First-principles data

crystal  space group  system  method  result
MgZn5O6  Cm  +3.6% uniaxial strain along [001]  MACE-MPA-0 (machine-learned potential)  volume 12.5 Å³ per atom
Al2Cu  P-3m1  +1.2% biaxial strain in the (0001) plane  GGA-PBE  density of states within about 0.2 eV of the Fermi level 0.241 states/eV per atom; mean Fermi velocity 10.15 10⁵ m/s; mean in-plane stress, positive in tension 2.116 GPa